{"formula": "intermetallic RuAl", "sg": "Pm-3m", "case": "random distribution of Sb on the Al sublattice, Al-site fraction 12%, overall site fraction 6.1/100", "xc": "PBEsol", "RMS atomic displacement from lattice sites [Å]": 0.05, "largest principal strain against the perfect crystal at equal volume, in any cell, uncertain by up to 2 points [%]": 0.2}